formula & system & method & remark & result \\
\hline
a-In–Ga–Zn–O with cation ratio In:Ga:Zn = 1:1:2 & O atom (bonded to 1 In, 1 Ga and 1 Zn; 2.96 Å from the defect) at an O vacancy (charge +2; the missing O was bonded to 1 Ga and 2 Zn; nearest metals Zn at 2.4 Å, Zn at 2.5 Å, Ga at 3.0 Å, Zn at 3.1 Å and Ga at 3.3 Å) & HSE06 on r2SCAN geometries & such values missed their lab check; a learned potential made the glass & ¹⁷O NMR quadrupolar coupling parameter C_Q -4.06 MHz \\
amorphous In-Ga-Zn oxide (In:Ga:Zn = 5:1:6) & O atom (neighbours Ga at 1.86 Å (which has 4 O), Zn at 2.03 Å (3 O), In at 2.15 Å (6 O), Zn at 2.45 Å (5 O); 3.5 Å from the defect) at an O vacancy with one H 3.7 Å away (charge -1; as H on metal; the missing O was bonded to 2 In and 2 Zn; the metals nearest to the vacant site are Zn at 1.8 Å, In at 2.0 Å, Zn at 2.3 Å, In at 2.7 Å and In at 3.4 Å) & LAK on r2SCAN geometries & such values missed their lab check; a learned potential made the glass; it may ionize in a larger cell; metals trap two of the electrons, and in HSE06 such forms are almost never as stable as charge +1 & ¹⁷O NMR quadrupolar coupling parameter C_Q 4.01 MHz; asymmetry parameter η of the electric field gradient tensor 0.75 \\
In-Ga-O in the amorphous phase (In:Ga at. ratio 1:2) & O atom (bonded to 4 In; 3.28 Å from the defect) at an O vacancy (charge 0; the missing O was bonded to 2 In and 2 Ga; nearest metals Ga at 1.5 Å, In at 1.8 Å, In at 2.2 Å, Ga at 2.5 Å and Ga at 3.7 Å) & HSE06 on r2SCAN geometries & such values missed their lab check; a learned potential made the glass & ¹⁷O NMR quadrupolar coupling parameter C_Q -3.21 MHz \\
amorphous Ga-Zn oxide (Ga:Zn = 5:1) & O atom (bonded to 3 Ga; 3.93 Å from the defect) at interstitial H (charge -1; as H on metal; nearest metals Ga at 1.5 Å, Ga at 2.5 Å, Ga at 2.8 Å, Ga at 2.9 Å and Ga at 2.9 Å) & LAK on r2SCAN geometries & such values missed their lab check; a learned potential made the glass; usually not the lowest form at this charge; includes a lasting rearrangement of the glass & ¹⁷O NMR quadrupolar coupling parameter C_Q 4.95 MHz \\